Task: estimate the r²SCAN+rVV10 shifted to the HSE06 gap result for BaSe3 in Cmcm, No. 63.
Answer: long-wavelength refractive index 2.45, electronic dielectric constant 5.99, n at 589 nm 2.48, birefringence Δn at long wavelengths 0.269, refractive-index anisotropy at 589 nm 0.579 and direct absorption edge (α = 1 μm⁻¹) 0.93 eV

Task: estimate the r²SCAN+U+rVV10 result for KTiBr4 in P-1, No. 2.
Answer: E(VB) − E(VB−1) in the spin channel of the valence-band maximum 0.00 eV

Task: estimate the r²SCAN result for Rh2Ge in Fm-3m, No. 225.
Answer: L* value 76, CIELAB a* (+ red, − green) 4, color parameter b* 7 and chroma C* 8

Task: estimate the GW (G₀W₀@r²SCAN) result for Cu2ZnGeSe2S2 in Pmn21.
Answer: quasiparticle weight at the valence band maximum 0.70 and spectral weight of the quasiparticle peak at the CBM 0.76

Task: estimate the r²SCAN result for Y2Zr2N3 in C2/m, No. 12.
Answer: mean atoms-in-molecules (AIM) basin volume for Y 14.4 Å³, mean atoms-in-molecules (AIM) basin volume for Zr 18.2 Å³ and mean atoms-in-molecules (AIM) basin volume for N 14.4 Å³

Task: estimate the r²SCAN with spin–orbit coupling result for Cs2RuO2F4 in C2/m, No. 12.
Answer: r2SCAN+SOC band gap 1.42 eV

Q: What does r²SCAN+rVV10 give for Yb2ZnSe4 in Fd-3m, No. 227?
A: The Yb 5d PDOS at EF (states/eV/Yb atom) is 0.029, the Yb 4f PDOS at EF (states/eV/Yb atom) is 1.00, the Zn 3d PDOS at EF (states/eV/Zn atom) is 0.005 and the Se 4p PDOS at EF (states/eV/Se atom) is 0.14.

Task: estimate the r²SCAN+U+rVV10 result for Cs2MoI4Cl2 in P-1, No. 2.
Answer: electron density-of-states effective mass 1.4 m_e, effective conduction band density of states (300 K) 4e+19 cm⁻³, energy separation to the next conduction band of the same spin 2.07 eV, E_CBM(opposite spin) − E_CBM 2.99 eV, hole effective mass 1.5 m_e and hole DOS effective mass 3.7 m_e

Q: What does r²SCAN+rVV10 shifted to the HSE06 gap give for C24H22N4O6 in P-1, No. 2?
A: The n (λ = 589 nm, E at 48° to b) is 1.63, the refractive index (589 nm, nearly ⊥ bc plane) is 1.86 and the index of refraction at 589 nm for light polarized 25° from the c-axis is 2.51.

Q: What does r²SCAN+U give for Rb2NpO2Cl4 in C2/m, No. 12?
A: The total magnetic moment per atom is 0.1 μ_B/atom.

Task: estimate the r²SCAN result for FeIr7 in Fm-3m.
Answer: ΔEf -0.1 eV atom⁻¹

Q: What does HSE give for tetragonal MnCuAs?
A: The calculated bandgap is 0.0 eV.

Task: estimate the r²SCAN result for Zr3NiRh2 in Cmmm.
Answer: per-atom electron population of the occupied Zr(4d) states 3.0, zirconium 4d band centre (filled states only, Fermi level at zero) -2.81 eV, per-atom electron population of the occupied Ni(3d) states 8.8, nickel 3d band centre (filled states only, Fermi level at zero) -2.13 eV, per-atom electron population of the occupied Rh(4d) states 8.3 and rhodium 4d band centre (filled states only, Fermi level at zero) -3.29 eV

Q: What does r²SCAN give for Ni5CuGe2 in Pbam, No. 55?
A: The ħω_p (intraband, unscreened) is 3.49 eV, the lowest unscreened intraband plasma energy over electric-field directions is 3.25 eV, the first (lowest) plasmon energy is 18.46 eV, the Q_LSP (−ε′/ε″) at 633 nm is 0.55, the solar absorptivity of the opaque material is 36 % and the visible transmittance T_vis at a film thickness of 10 nm is 24 %.

Task: estimate the r²SCAN result for Mo6ZnSi in Pm-3.
Answer: real part of the dielectric function at 633 nm 6.1 and dielectric loss factor ε″ at 633 nm wavelength 32

Task: estimate the r²SCAN+rVV10 result for SnNSe in P21/c.
Answer: me*[001] 0.14 m_e, electron effective mass me* along the b direction 0.15 m_e and effective mass of electrons normal to the (100) plane 32 m_e

Task: estimate the r²SCAN result for Na3AsS3 in P213, No. 198.
Answer: compression modulus 25 GPa

Task: estimate the r²SCAN result for LiSrAlF6 in P21/c, No. 14.
Answer: shear modulus μ 22.9 GPa, elastic modulus (E) 59.0 GPa, Poisson's ratio ν 0.29, D_calc 3.65 g/cm³, bulk modulus 38.5 GPa and universal anisotropy index A^U 2.3
As measured, LiSrAlF6 (trigonal, P-31c) has a Young's modulus of 109 GPa (300 K) and a density of 3.45 g/cm³ (300 K).

Q: What does r²SCAN with spin–orbit coupling give for Rb2TlGe2Cl7 in C2/m, No. 12?
A: The spin-splitting energy ΔE (VB) is 0.00 meV, the valence-band spin-splitting strength αv is 0.00 eV Å, the conduction band spin-splitting energy is 0.00 meV and the spin-splitting coefficient αCB is 0.00 eV Å.

Q: What does r²SCAN give for PtGe4 in P4/nbm, No. 125?
A: The real part of the dielectric function at 633 nm is -7.3 and the dielectric loss factor ε″ at 633 nm wavelength is 35.

Task: estimate the r²SCAN shifted to the HSE06 gap result for YInWO6 in P42nm, No. 102.
Answer: direct absorption edge (α = 1 μm⁻¹) 4.27 eV, calculated absorption onset energy minus bandgap 0.40 eV, direct absorption edge (α = 10 μm⁻¹) 4.82 eV, α_dir(589 nm) 0.00 per μm and ideal PCE at 0.5 μm absorber thickness (direct transitions only) 0.0 %

Q: What does r²SCAN+U give for Tl3Zn2MnF9 in P-3m1, No. 164?
A: The calculated min. direct gap is 3.72 eV and the calculated Eg^SOC is 3.41 eV.

Task: estimate the r²SCAN+rVV10 result for RbSm2CuSe4 in Cmcm, No. 63.
Answer: electron density-of-states effective mass 0.82 m_e, effective conduction band density of states (300 K) 1.9e+19 cm⁻³, splitting between the lowest and second-lowest conduction bands 0.00 eV, hole effective mass 0.79 m_e, hole DOS effective mass 0.92 m_e and effective density of states at the valence band edge at room temperature 2.2e+19 cm⁻³

Task: estimate the r²SCAN+U result for BaCo(CO3)F2 in P63, No. 173.
Answer: ΔE_hull 11 meV/atom and D_calc 4.85 g/cm³